Calculated properties

niobium nitride in Fm-3m (under a constant hydrostatic tension of 2 GPa, in tension along [100], other stresses relaxed, stress and strain counted from the hydrostatic state) was studied in r²SCAN (remark: in r2SCAN the structure is unstable, or nearly so, even before it's strained), where its distance between the Nb-N neighbours that the load stretches most (at 0% tensile strain) equals 2.210 Å, its distance between the Nb-N neighbours that the load stretches most (at 1% tensile strain) equals 2.232 Å, its distance between the Nb-N neighbours that the load stretches most (at 2.5% tensile strain) equals 2.265 Å, its distance between the Nb-N neighbours that the load stretches most (at 5% tensile strain) equals 2.321 Å, its distance between the Nb-N neighbours that the load stretches most (at 7.5% tensile strain) equals 2.376 Å and its distance between the Nb-N neighbours that the load stretches most (at 10% tensile strain) equals 2.431 Å.